## 4H-SiC [P63mc], interstitial Mg, 4H polytype, charge +2, no free-carrier scattering, 1e20 defects/cm³, averaged over directions
PBEsol (partly with r2SCAN force constants) + T-matrix and Boltzmann transport results
remark: the same calculation in r2SCAN missed its lab check on dopants that give free carriers; the defect's scattering is probably a little low; from a small supercell, whose images affect the defect strongly
lattice thermal conductivity at 300 K with a boundary scattering length of 20 nm: 23.2 W/m-K
lattice thermal conductivity at 300 K with a boundary scattering length of 100 nm: 52.4 W/m-K
lattice thermal conductivity at 300 K with a boundary scattering length of 1000 nm: 124 W/m-K

## cubic BAs [F-43m], Ni on B's site, charge -1, 2 unpaired electrons, no free-carrier scattering
PBEsol (partly with r2SCAN force constants) + T-matrix and Boltzmann transport results
remark: the same calculation in r2SCAN missed its lab check on dopants that give free carriers; leaves out scattering by the defect's spin or reorientation; from a small supercell, whose images affect the defect strongly; sensitive to a small gap between the defect's levels
lattice thermal conductivity at 300 K for a defect concentration of 1 × 10¹⁷ cm⁻³: 1220 W/m-K
lattice thermal conductivity at 300 K for a defect concentration of 1 × 10¹⁸ cm⁻³: 1010 W/m-K
phonon contribution to the thermal conductivity at 300 K with 1 × 10¹⁹ defects per cm³: 429 W/m-K
κ_latt(300 K) at a defect concentration of 1×10²⁰ cm⁻³: 89.3 W/m-K